Compound & Method & Remark & Result \\
\hline
H atom transfer from adsorbed Ta(CH3) to the Al-terminated Al3Ta(110) surface, leaving Ta(CH2)* & RPBE//rev-vdW-DF2 & the barrier may be too low, as DFT didn't follow the whole path & activation barrier from the adsorbed reactant 0.80 eV \\
*AlH2Cl → *AlHCl + *H over Ru(0001) & rev-vdW-DF2 & this method missed its lab check & activation barrier from the adsorbed reactant 0.06 eV; energy of the transition state relative to the gas-phase reactant -3.53 eV \\
reaction Al(CH3CH(CH2)CH3)(CH3CH(CH3)O)* → Al(CH3CH(CH2)CH3)* + CH3CH(CH3)O* on Al-terminated γ-TiAl(110) & rev-vdW-DF2 & this method missed its lab check & activation barrier from the adsorbed reactant 0.58 eV \\
the reaction SiH3CH3* → CH3* + SiH3* on Si-terminated MnP-type RhSi(011) (axes b < a < c) & RPBE//rev-vdW-DF2 & the reactant is unbound in this method, so this means little & activation barrier from the adsorbed reactant 1.95 eV \\